{"formula": "bare Mo(110) versus amorphous Si₃N₄ with surface densities of 4.3 nm⁻² NH₂ and 4.3 nm⁻² NH", "case": "initial uptake of bis(cyclopentadienyl)dihydridomolybdenum after the inhibitor bis(dimethylamino)dimethylsilane (100 Pa; a layer with a one-molecule gap in each cell wherever it stays), 10 Pa precursor partial pressure", "xc": "transition-state theory on optB88-vdW//r2SCAN+rVV10 (no better than guessing on published processes)", "remark": "r2SCAN+rVV10 missed its lab check on sticking probabilities; first steps on ideal surfaces, not a film's selectivity; one patch of a glass that a learned potential made; the slab has a lower form; this approach missed its lab check on selectivity; uptake on Mo(110) may be too high", "log10 of the uptake rate ratio of Mo(110) to Si₃N₄ at 150 °C": 18.5, "log10 of the uptake rate ratio of Mo(110) to Si₃N₄ at 250 °C": 16.1, "log10 of the uptake rate ratio of Mo(110) to Si₃N₄ at 350 °C": 14.3}
{"formula": "gaseous TaI3", "case": "name: tantalum triiodide", "xc": "binary-encounter-Bethe (BEB) theory on Hartree-Fock orbitals with an ωB97M-V threshold", "remark": "not checked against measurements; Hartree-Fock's electronic state may differ from DFT's; a ground state's spin is unsure", "total ionisation cross section σ_ion for 50 eV electrons [Å²]": 19.7, "total ionisation cross section σ_ion for 70 eV electrons [Å²]": 19.4, "total ionisation cross section σ_ion for 100 eV electrons [Å²]": 17.8, "total ionisation cross section σ_ion for 200 eV electrons [Å²]": 13.1, "total ionisation cross section σ_ion for 500 eV electrons [Å²]": 7.23, "total ionisation cross section σ_ion for 1000 eV electrons [Å²]": 4.28}